indium gallium zinc oxide InGaZnO4 (R3m), -3.6% uniaxial strain parallel to [0001] / PBEsol (remark: doubtful: the differences between the cells may be largely numerical noise or rounding) / mean electron mass: 0.19 m_e; vs experiment: unstrained InGaZnO4 (amorphous): electron mass = 0.34 m_e